Relaxed structures from a DFT study of a vacancy of Si next to interstitial H in SiC (P63mc)

They can include metastable forms and reference structures, such as a clean host or a free molecule. Learned potentials proposed many of the starting structures, and made any amorphous part.

A periodic cell (C200HSi199, charge -2, net moment 1 μB), relaxed in HSE06:
400
Lattice="15.3642 0 0 -7.6821 13.3058 0 0 0 20.1129" pbc="T T T"
Si -0.001 0.001 -0.002
Si 3.072 0.001 -0.001
Si -1.537 2.661 0
Si 1.536 2.661 -0.001
Si 4.608 2.661 -0.001
Si -3.072 5.321 -0.001
Si 0 5.322 -0.001
Si 3.072 5.322 -0.001
Si 6.145 5.322 -0.002
Si -4.609 7.982 -0.002
Si -1.536 7.982 -0.001
Si 1.536 7.982 0
Si 4.608 7.983 -0.002
Si -6.146 10.645 -0.002
C 0.001 0 1.883
C 3.072 0 1.884
C 6.145 0 1.882
C 9.218 0 1.88
C 12.291 0 1.882
C -1.536 2.661 1.885
C 1.536 2.661 1.886
C 4.608 2.662 1.885
C 7.681 2.661 1.882
C 10.755 2.661 1.882
C -3.072 5.323 1.884
C -0.001 5.322 1.886
C 3.072 5.322 1.885
C 6.145 5.323 1.884
C 9.218 5.323 1.882
C -4.609 7.983 1.884
C -1.537 7.982 1.884
C 1.536 7.983 1.885
C 4.609 7.983 1.884
C 7.682 7.983 1.884
C -6.146 10.644 1.884
C -3.074 10.644 1.883
C -0.001 10.644 1.882
C 3.073 10.644 1.882
C 6.147 10.644 1.881
Si -0.002 1.774 2.517
Si 3.072 1.774 2.516
Si 6.145 1.774 2.514
Si 9.218 1.773 2.514
Si 12.29 1.774 2.516
Si -1.537 4.434 2.517
Si 1.536 4.435 2.517
Si 4.609 4.435 2.516
Si 7.682 4.435 2.513
Si 10.755 4.435 2.513
Si -3.073 7.096 2.516
Si 0 7.096 2.517
Si 3.073 7.097 2.516
Si 6.146 7.097 2.515
Si 9.218 7.096 2.515
Si -4.609 9.757 2.515
Si -1.537 9.757 2.513
Si 1.536 9.758 2.514
Si 4.61 9.758 2.513
Si 7.682 9.758 2.514
Si -6.147 12.419 2.515
Si -3.073 12.419 2.513
Si 0 12.42 2.513
Si 3.071 12.42 2.514
Si 6.146 12.418 2.513
C -0.002 1.774 4.407
C 3.071 1.774 4.406
C 6.144 1.775 4.402
C 9.217 1.774 4.4
C 12.29 1.773 4.402
C -1.537 4.434 4.407
C 1.536 4.436 4.407
C 4.609 4.436 4.406
C 7.682 4.438 4.401
C 10.755 4.438 4.399
C -3.073 7.096 4.406
C 0 7.097 4.407
C 3.073 7.098 4.407
C 6.146 7.097 4.405
C 9.219 7.097 4.405
C -4.609 9.757 4.405
C -1.539 9.757 4.401
C 1.536 9.758 4.402
C 4.612 9.757 4.4
C 7.683 9.757 4.404
C -6.146 12.419 4.405
C -3.075 12.418 4.401
C -0.001 12.42 4.399
C 3.071 12.42 4.399
C 6.148 12.417 4.398
Si 3.072 -0.001 5.029
Si 6.145 -0.001 5.027
Si 9.218 0.002 5.038
Si 15.362 -0.001 5.032
Si 1.534 2.66 5.032
Si 4.61 2.661 5.03
Si 7.683 2.663 5.027
Si 10.752 2.662 5.031
Si 13.822 2.658 5.036
Si -0.002 5.322 5.032
Si 3.072 5.324 5.031
Si 6.147 5.323 5.029
Si 9.22 5.321 5.03
Si 12.289 5.321 5.032
Si -4.609 7.983 5.03
Si -1.537 7.985 5.031
Si 1.536 7.987 5.032
Si 4.61 7.986 5.03
Si 7.683 7.984 5.029
Si -6.146 10.645 5.029
Si -3.072 10.645 5.029
Si -0.003 10.647 5.025
Si 3.076 10.647 5.025
Si 6.146 10.646 5.03
Si 4.609 13.302 5.031
C 0 0 6.913
C 3.072 0 6.912
C 6.14 0.001 6.902
C 9.219 0.006 6.914
C 1.534 2.662 6.915
C 4.607 2.663 6.913
C 7.678 2.666 6.901
C 10.748 2.667 6.896
C 13.823 2.658 6.917
C -3.073 5.321 6.914
C -0.001 5.323 6.915
C 3.072 5.324 6.915
C 6.145 5.325 6.912
C 9.218 5.323 6.912
C -4.608 7.984 6.913
C -1.536 7.985 6.914
C 1.537 7.988 6.916
C 4.61 7.985 6.913
C 7.683 7.983 6.913
C -6.144 10.644 6.913
C -3.072 10.646 6.913
C -0.005 10.647 6.899
C 3.081 10.645 6.897
C 6.149 10.643 6.912
C 4.613 13.296 6.894
Si 1.534 0.885 7.546
Si 4.611 0.886 7.545
Si 7.684 0.889 7.541
Si -0.007 3.545 7.547
Si 3.071 3.549 7.545
Si 6.148 3.548 7.544
Si 9.221 3.54 7.544
Si -1.539 6.21 7.546
Si 1.535 6.214 7.546
Si 4.611 6.212 7.544
Si 7.685 6.208 7.544
Si 10.756 6.207 7.545
Si -3.071 8.872 7.544
Si 0 8.881 7.548
Si 3.075 8.881 7.548
Si 6.147 8.873 7.545
Si 9.22 8.87 7.544
Si -4.608 11.532 7.544
Si -1.532 11.537 7.543
Si 1.542 11.539 7.534
Si 4.607 11.538 7.543
Si 7.682 11.533 7.545
Si 10.77 0.892 7.587
Si 13.815 0.88 7.558
Si 12.278 3.539 7.557
C 1.546 0.887 9.435
C 4.601 0.887 9.435
C 7.606 0.927 9.401
C 13.859 0.876 9.442
C 10.893 0.957 9.363
C 0 3.549 9.436
C 9.219 3.547 9.431
C 3.072 3.551 9.435
C 6.141 3.557 9.433
C 12.296 3.574 9.442
C -1.533 6.216 9.436
C 1.537 6.213 9.436
C 4.612 6.209 9.435
C 7.685 6.209 9.435
C 10.756 6.212 9.435
C -3.074 8.872 9.436
C -0.008 8.868 9.438
C 3.087 8.863 9.438
C 6.152 8.87 9.435
C 9.221 8.87 9.435
C 1.541 11.331 9.36
C -4.608 11.531 9.435
C -1.54 11.536 9.435
C 4.621 11.532 9.43
C 7.69 11.53 9.435
H 8.509 0.443 9.796
Si 12.256 0.023 10.039
Si 10.756 2.608 10.04
Si 0.008 0.002 10.057
Si 3.076 0.002 10.056
Si 6.145 0.006 10.063
Si 1.535 2.661 10.054
Si 4.612 2.661 10.055
Si 7.684 2.662 10.056
Si 13.817 2.653 10.05
Si -3.069 5.324 10.057
Si -0.001 5.323 10.055
Si 3.073 5.325 10.055
Si 6.147 5.322 10.055
Si 9.223 5.31 10.053
Si -4.608 7.982 10.056
Si -1.537 7.984 10.058
Si 1.54 7.993 10.055
Si 4.615 7.982 10.057
Si 7.684 7.982 10.055
Si -6.144 10.645 10.056
Si -3.069 10.647 10.057
Si -0.004 10.658 10.074
Si 3.088 10.66 10.066
Si 6.144 10.651 10.054
C 1.536 2.66 11.942
C 4.609 2.661 11.943
C 7.683 2.66 11.942
C 10.753 2.657 11.94
C 13.826 2.659 11.942
C -3.074 5.324 11.945
C 0 5.323 11.943
C 3.074 5.323 11.942
C 6.148 5.322 11.943
C 9.22 5.32 11.942
C -4.609 7.983 11.943
C -1.539 7.983 11.946
C 1.537 7.985 11.943
C 4.613 7.983 11.944
C 7.684 7.982 11.943
C -6.144 10.643 11.943
C -3.073 10.644 11.945
C 3.077 10.645 11.947
C 6.148 10.644 11.942
C -7.679 13.303 11.945
C -4.609 13.304 11.944
C -1.539 13.303 11.947
C 4.608 13.303 11.94
C -0.005 10.643 11.953
C 1.526 13.294 12.087
Si 9.221 1.721 12.55
Si -0.005 1.772 12.566
Si 3.074 1.773 12.568
Si 6.155 1.768 12.566
Si 12.278 1.764 12.56
Si -1.54 4.43 12.566
Si 1.536 4.435 12.567
Si 4.612 4.433 12.567
Si 7.686 4.423 12.567
Si 10.754 4.417 12.562
Si -3.073 7.093 12.571
Si 0.001 7.099 12.568
Si 3.073 7.1 12.567
Si 6.147 7.095 12.569
Si 9.22 7.091 12.568
Si -4.608 9.757 12.57
Si -1.531 9.761 12.573
Si 1.538 9.769 12.567
Si 4.604 9.764 12.569
Si 7.68 9.759 12.568
Si -6.146 12.419 12.57
Si -3.065 12.421 12.571
Si 0.037 12.439 12.567
Si 3.032 12.445 12.55
Si 6.132 12.425 12.562
C 0 1.774 14.462
C 3.073 1.774 14.463
C 6.147 1.772 14.466
C 9.218 1.797 14.475
C 12.29 1.772 14.464
C -1.536 4.434 14.462
C 1.536 4.435 14.462
C 4.609 4.434 14.463
C 7.681 4.437 14.463
C 10.756 4.437 14.462
C -3.073 7.095 14.465
C 0 7.096 14.463
C 3.073 7.096 14.463
C 6.146 7.095 14.464
C 9.219 7.095 14.463
C -4.61 9.756 14.464
C -1.541 9.752 14.467
C 1.536 9.76 14.466
C 4.613 9.753 14.465
C 7.683 9.756 14.463
C -6.145 12.418 14.465
C -3.079 12.417 14.466
C -0.027 12.403 14.485
C 3.094 12.405 14.476
C 6.15 12.417 14.462
Si 1.536 13.304 15.037
Si 1.535 2.66 15.08
Si 4.614 2.658 15.08
Si 7.69 2.66 15.082
Si 10.748 2.659 15.08
Si 13.822 2.657 15.078
Si -0.002 5.322 15.08
Si 3.073 5.322 15.08
Si 6.148 5.321 15.08
Si 9.22 5.318 15.078
Si 12.289 5.319 15.079
Si -4.61 7.982 15.081
Si -1.538 7.983 15.082
Si 1.536 7.989 15.08
Si 4.61 7.984 15.08
Si 7.683 7.982 15.08
Si -6.146 10.644 15.081
Si -3.073 10.644 15.082
Si -0.005 10.648 15.087
Si 6.144 10.646 15.079
Si 3.077 10.651 15.082
Si -4.609 13.304 15.082
Si -1.536 13.299 15.087
Si 4.606 13.299 15.081
Si 7.68 13.304 15.079
C 0 0 16.97
C 3.072 0 16.971
C 6.14 0.002 16.977
C 9.218 -0.001 16.957
C 12.295 0.001 16.974
C -1.536 2.661 16.97
C 1.536 2.661 16.969
C 4.608 2.661 16.971
C 7.678 2.662 16.974
C 10.758 2.662 16.974
C -3.072 5.321 16.97
C 0 5.321 16.969
C 3.072 5.322 16.969
C 6.145 5.321 16.97
C 9.218 5.321 16.969
C -4.61 7.983 16.97
C -1.536 7.981 16.972
C 1.536 7.981 16.971
C 4.609 7.982 16.97
C 7.682 7.983 16.97
C -6.146 10.644 16.97
C -3.074 10.644 16.972
C -0.001 10.639 16.978
C 3.073 10.64 16.975
C 6.146 10.644 16.97
Si 1.535 0.887 17.597
Si 4.609 0.888 17.599
Si 7.686 0.884 17.591
Si 10.751 0.884 17.59
Si 13.826 0.887 17.598
Si -0.001 3.547 17.596
Si 3.072 3.548 17.596
Si 6.146 3.546 17.598
Si 9.219 3.545 17.595
Si 12.291 3.546 17.597
Si -1.537 6.208 17.597
Si 1.536 6.209 17.596
Si 4.609 6.209 17.596
Si 7.682 6.207 17.596
Si 10.755 6.207 17.596
Si -3.072 8.87 17.597
Si 0.001 8.87 17.6
Si 3.072 8.871 17.598
Si 6.145 8.87 17.596
Si 9.218 8.87 17.597
Si -4.609 11.532 17.597
Si -1.535 11.532 17.597
Si 1.536 11.536 17.591
Si 4.607 11.533 17.595
Si 7.681 11.532 17.596
C 1.536 0.888 19.49
C 4.607 0.888 19.493
C 7.682 0.887 19.488
C 10.754 0.886 19.488
C 13.829 0.888 19.491
C 0 3.548 19.49
C 3.072 3.548 19.49
C 6.144 3.548 19.492
C 9.218 3.548 19.49
C 12.292 3.548 19.491
C -1.536 6.208 19.49
C 1.536 6.208 19.491
C 4.608 6.209 19.49
C 7.681 6.209 19.489
C 10.755 6.209 19.49
C -3.073 8.87 19.491
C 0 8.868 19.493
C 3.072 8.868 19.492
C 6.145 8.87 19.489
C 9.218 8.87 19.49
C -4.61 11.532 19.49
C -1.537 11.531 19.491
C 1.536 11.531 19.488
C 4.61 11.531 19.49
C 7.682 11.532 19.49
Si 6.146 0.001 20.109
Si 9.218 0 20.108
Si 12.29 0 20.109
Si 7.682 2.66 20.109
Si 10.755 2.659 20.109
Si 9.218 5.321 20.11
Si 7.681 7.983 20.111
Si -3.073 10.645 20.111
Si 0.001 10.645 20.11
Si 3.072 10.645 20.109
Si 6.145 10.645 20.11

A periodic cell (C200HSi199, net moment 1 μB), relaxed in DD-r2SCAN (15.1% exact exchange):
400
Lattice="15.3472 0 0 -7.6736 13.2911 0 0 0 20.0951" pbc="T T T"
Si 0 0 0
Si 3.069 0 0
Si 6.139 0 -0.001
Si 12.278 0 -0.001
Si -1.534 2.659 -0.001
Si 1.534 2.659 -0.001
Si 4.602 2.659 -0.001
Si -3.069 5.316 -0.002
Si 0 5.317 -0.001
Si 3.069 5.317 -0.001
Si 6.138 5.316 -0.002
Si 9.208 5.314 0
Si -4.605 7.974 0
Si -1.535 7.975 -0.001
Si 1.534 7.976 -0.001
Si 4.604 7.975 -0.001
Si 7.674 7.974 0
Si -6.139 10.632 0
Si -3.07 10.633 0
Si 6.139 10.633 0
C 7.495 2.753 1.808
C 10.921 2.753 1.808
C 1.534 13.104 1.807
C -1.518 2.658 1.884
C 1.534 2.659 1.883
C 4.587 2.658 1.884
C -3.063 5.326 1.884
C 0.001 5.318 1.883
C 3.068 5.318 1.883
C 6.132 5.326 1.884
C 9.208 5.319 1.886
C -4.605 7.975 1.885
C -1.534 7.975 1.883
C 1.534 7.976 1.883
C 4.603 7.975 1.883
C 7.674 7.975 1.885
C -6.139 10.632 1.884
C -3.072 10.632 1.885
C -0.006 10.626 1.884
C 3.074 10.626 1.884
C 6.141 10.632 1.885
C -7.671 13.29 1.885
C -4.607 13.29 1.885
C -1.543 13.288 1.885
C 4.612 13.288 1.885
Si 0.007 1.771 2.514
Si 3.062 1.771 2.514
Si 6.12 1.759 2.522
Si 12.296 1.759 2.522
Si -1.533 4.43 2.513
Si 1.534 4.431 2.512
Si 4.602 4.43 2.513
Si 7.678 4.445 2.524
Si 10.738 4.445 2.524
Si -3.068 7.094 2.514
Si 0 7.089 2.512
Si 3.068 7.089 2.512
Si 6.137 7.094 2.514
Si 9.208 7.091 2.515
Si -4.606 9.746 2.513
Si -1.539 9.744 2.514
Si 1.534 9.748 2.513
Si 4.608 9.744 2.514
Si 7.675 9.746 2.513
Si -6.139 12.403 2.513
Si -3.075 12.402 2.514
Si -0.019 12.406 2.523
Si 3.088 12.406 2.523
Si 6.144 12.402 2.514
H 9.208 1.779 3.392
C 0.002 1.772 4.404
C 3.067 1.772 4.404
C 6.135 1.771 4.407
C 12.281 1.771 4.407
C -1.535 4.431 4.403
C 1.534 4.431 4.403
C 4.603 4.431 4.403
C 7.673 4.433 4.408
C 10.743 4.433 4.408
C -3.069 7.09 4.404
C 0 7.089 4.403
C 3.069 7.089 4.403
C 6.138 7.09 4.404
C 9.208 7.089 4.405
C -4.605 9.747 4.403
C -1.536 9.747 4.404
C 1.534 9.748 4.403
C 4.605 9.747 4.404
C 7.674 9.747 4.403
C -6.139 12.404 4.404
C -3.071 12.405 4.405
C -0.003 12.406 4.407
C 3.072 12.406 4.407
C 6.14 12.405 4.405
C 9.208 1.776 4.486
Si 0.001 0 5.025
Si 3.068 0 5.025
Si 6.137 0 5.029
Si 12.279 0 5.029
Si -1.532 2.659 5.025
Si 1.534 2.659 5.025
Si 4.601 2.659 5.025
Si 7.665 2.663 5.034
Si 10.751 2.663 5.034
Si -3.068 5.318 5.025
Si 0 5.317 5.024
Si 3.069 5.317 5.024
Si 6.137 5.318 5.025
Si 9.208 5.318 5.029
Si -4.604 7.975 5.025
Si -1.535 7.975 5.025
Si 1.534 7.975 5.023
Si 4.604 7.975 5.025
Si 7.673 7.975 5.025
Si -6.139 10.633 5.025
Si -3.071 10.633 5.025
Si -0.001 10.633 5.024
Si 3.07 10.633 5.024
Si 6.139 10.633 5.025
Si 1.534 13.285 5.033
C 0 0 6.909
C 3.069 0 6.909
C 6.138 0 6.911
C 12.278 0 6.911
C -1.534 2.659 6.909
C 1.534 2.659 6.909
C 4.603 2.659 6.909
C 7.668 2.661 6.917
C 10.748 2.661 6.917
C -3.069 5.317 6.909
C 0 5.317 6.908
C 3.069 5.317 6.908
C 6.138 5.317 6.909
C 9.208 5.317 6.911
C -4.604 7.975 6.909
C -1.535 7.975 6.908
C 1.534 7.975 6.908
C 4.604 7.975 6.908
C 7.673 7.975 6.909
C -6.139 10.633 6.909
C -3.07 10.633 6.909
C 0 10.633 6.909
C 3.069 10.633 6.909
C 6.139 10.633 6.909
C 1.534 13.287 6.916
Si 1.534 0.887 7.537
Si 4.603 0.887 7.538
Si 7.673 0.887 7.539
Si 10.743 0.887 7.539
Si 13.813 0.887 7.538
Si 0 3.545 7.537
Si 3.069 3.545 7.537
Si 6.136 3.546 7.541
Si 9.208 3.545 7.539
Si 12.28 3.546 7.541
Si -1.534 6.203 7.537
Si 1.534 6.203 7.536
Si 4.603 6.203 7.537
Si 7.673 6.203 7.538
Si 10.743 6.203 7.538
Si -3.07 8.861 7.537
Si 0 8.861 7.537
Si 3.069 8.861 7.537
Si 6.139 8.861 7.537
Si 9.208 8.861 7.537
Si -4.605 11.519 7.537
Si -1.535 11.519 7.538
Si 1.534 11.518 7.54
Si 4.604 11.519 7.538
Si 7.673 11.519 7.537
C 1.534 0.887 9.427
C 4.603 0.887 9.427
C 7.673 0.886 9.429
C 10.743 0.886 9.429
C 13.813 0.887 9.427
C 0 3.545 9.427
C 3.069 3.545 9.427
C 6.137 3.546 9.43
C 9.208 3.545 9.429
C 12.279 3.546 9.43
C -1.535 6.203 9.427
C 1.534 6.203 9.426
C 4.603 6.203 9.427
C 7.673 6.203 9.428
C 10.743 6.203 9.428
C -3.07 8.861 9.427
C 0 8.861 9.427
C 3.069 8.861 9.427
C 6.139 8.861 9.427
C 9.208 8.861 9.427
C -4.605 11.519 9.427
C -1.535 11.519 9.427
C 1.534 11.518 9.429
C 4.604 11.519 9.427
C 7.673 11.519 9.427
Si 0 0 10.048
Si 3.069 0 10.048
Si 6.138 0 10.048
Si 9.208 0 10.048
Si 12.278 0 10.048
Si -1.534 2.659 10.048
Si 1.534 2.659 10.047
Si 4.603 2.659 10.048
Si 7.673 2.659 10.048
Si 10.743 2.659 10.048
Si -3.069 5.317 10.048
Si 0 5.317 10.047
Si 3.069 5.317 10.047
Si 6.138 5.317 10.048
Si 9.208 5.317 10.048
Si -4.604 7.975 10.048
Si -1.535 7.975 10.047
Si 1.534 7.975 10.047
Si 4.604 7.975 10.047
Si 7.673 7.975 10.048
Si -6.139 10.633 10.048
Si -3.07 10.633 10.048
Si 0 10.633 10.048
Si 3.069 10.633 10.048
Si 6.139 10.633 10.047
C 0 0 11.931
C 3.069 0 11.931
C 6.138 0 11.931
C 9.208 0 11.931
C 12.278 0 11.931
C -1.534 2.658 11.932
C 1.534 2.659 11.931
C 4.603 2.658 11.932
C 7.673 2.659 11.931
C 10.743 2.659 11.931
C -3.069 5.317 11.932
C 0 5.317 11.931
C 3.069 5.317 11.931
C 6.138 5.317 11.932
C 9.208 5.317 11.931
C -4.605 7.975 11.931
C -1.535 7.975 11.931
C 1.534 7.975 11.931
C 4.604 7.975 11.931
C 7.673 7.975 11.931
C -6.139 10.633 11.932
C -3.07 10.633 11.931
C -0.001 10.633 11.932
C 3.07 10.633 11.932
C 6.139 10.633 11.931
Si 0 1.772 12.559
Si 3.069 1.772 12.559
Si 6.138 1.772 12.559
Si 9.208 1.772 12.558
Si 12.278 1.772 12.559
Si -1.535 4.431 12.559
Si 1.534 4.431 12.56
Si 4.604 4.431 12.559
Si 7.673 4.431 12.559
Si 10.743 4.431 12.559
Si -3.07 7.089 12.559
Si 0 7.089 12.559
Si 3.069 7.089 12.559
Si 6.139 7.089 12.559
Si 9.208 7.089 12.56
Si -4.605 9.747 12.56
Si -1.536 9.747 12.559
Si 1.534 9.747 12.559
Si 4.604 9.747 12.559
Si 7.674 9.747 12.56
Si -6.139 12.405 12.56
Si -3.07 12.405 12.559
Si -0.001 12.405 12.559
Si 3.07 12.405 12.559
Si 6.139 12.405 12.559
C 0.001 1.772 14.449
C 3.068 1.772 14.449
C 6.138 1.772 14.448
C 9.208 1.772 14.447
C 12.278 1.772 14.448
C -1.535 4.431 14.449
C 1.534 4.43 14.45
C 4.604 4.431 14.449
C 7.673 4.431 14.448
C 10.743 4.431 14.448
C -3.07 7.09 14.449
C 0 7.089 14.45
C 3.069 7.089 14.45
C 6.139 7.09 14.449
C 9.208 7.089 14.45
C -1.536 9.747 14.449
C 1.534 9.747 14.449
C 4.605 9.747 14.449
C -3.07 12.405 14.449
C -0.001 12.405 14.448
C 3.07 12.405 14.448
C 6.139 12.405 14.449
C -4.605 9.747 14.45
C 7.674 9.747 14.45
C -6.139 12.405 14.45
Si 0 0 15.071
Si 3.069 0 15.071
Si 6.138 0 15.068
Si 9.208 0 15.066
Si 12.278 0 15.068
Si -1.534 2.658 15.068
Si 1.534 2.658 15.07
Si 4.603 2.658 15.068
Si 7.673 2.659 15.067
Si 10.743 2.659 15.067
Si -3.07 5.318 15.068
Si 0 5.317 15.07
Si 3.069 5.317 15.07
Si 6.139 5.318 15.068
Si 9.208 5.317 15.069
Si -4.604 7.975 15.071
Si -1.535 7.975 15.07
Si 1.534 7.975 15.07
Si 4.604 7.975 15.07
Si 7.673 7.975 15.071
Si -6.139 10.633 15.071
Si -3.07 10.633 15.071
Si -0.001 10.632 15.068
Si 3.07 10.632 15.068
Si 6.139 10.633 15.071
C 9.208 -0.001 16.949
C 7.672 2.659 16.95
C 10.744 2.659 16.95
C 0 0 16.955
C 3.069 0 16.955
C 6.137 -0.001 16.952
C 12.279 -0.001 16.952
C -1.533 2.657 16.951
C 1.534 2.658 16.954
C 4.602 2.657 16.951
C -3.069 5.319 16.951
C 0 5.317 16.954
C 3.069 5.317 16.954
C 6.138 5.319 16.951
C 9.208 5.317 16.953
C -4.605 7.975 16.955
C -1.535 7.975 16.954
C 1.534 7.975 16.954
C 4.604 7.975 16.954
C 7.673 7.975 16.955
C -6.139 10.633 16.955
C -3.07 10.633 16.955
C -0.002 10.632 16.951
C 3.071 10.632 16.951
C 6.139 10.633 16.955
Si 1.534 0.886 17.583
Si 4.603 0.886 17.582
Si 7.672 0.885 17.575
Si 10.744 0.885 17.575
Si 13.813 0.886 17.582
Si 0 3.545 17.582
Si 3.069 3.545 17.582
Si 6.135 3.546 17.574
Si 9.208 3.545 17.577
Si 12.281 3.546 17.574
Si -1.535 6.203 17.582
Si 1.534 6.203 17.583
Si 4.604 6.203 17.582
Si 7.673 6.202 17.583
Si 10.743 6.202 17.583
Si -3.07 8.861 17.583
Si 0 8.861 17.582
Si 3.069 8.861 17.582
Si 6.139 8.861 17.583
Si 9.208 8.86 17.584
Si -4.605 11.519 17.584
Si -1.535 11.519 17.582
Si 1.534 11.515 17.573
Si 4.604 11.519 17.582
Si 7.674 11.519 17.584
C 1.534 0.886 19.474
C 4.604 0.886 19.473
C 7.671 0.885 19.463
C 10.745 0.885 19.463
C 13.812 0.886 19.473
C 0.001 3.545 19.472
C 3.068 3.545 19.472
C 6.13 3.548 19.459
C 9.208 3.543 19.467
C 12.286 3.548 19.459
C -1.535 6.203 19.473
C 1.534 6.203 19.473
C 4.604 6.203 19.473
C 7.674 6.201 19.474
C 10.742 6.201 19.474
C -3.07 8.86 19.474
C -0.001 8.861 19.472
C 3.07 8.861 19.472
C 6.139 8.86 19.474
C 9.208 8.86 19.474
C -4.605 11.519 19.474
C -1.535 11.519 19.473
C 1.534 11.511 19.458
C 4.604 11.519 19.473
C 7.674 11.519 19.474
Si 9.208 0.005 20.067
Si 7.675 2.655 20.071
Si 10.742 2.655 20.071
Si 0 10.634 20.093
Si 3.069 10.634 20.093
